vdW-DF gives TlLaNa2I6 in #146 (at 2 GPa) a calculated band gap of 2.50 eV.
PET-OMAD-S (machine-learned potential) gives Ga3BAsSb2P in Pm a shear modulus (Hill average) of 38.03 GPa, a Young's modulus (Hill average) of 95.90 GPa, a Poisson's ratio (Hill average) of 0.261, a Vickers hardness (empirical estimate) of 5.742 GPa, a longitudinal speed of sound in a polycrystal of 4.654 km/s and a transverse speed of sound in a polycrystal of 2.647 km/s.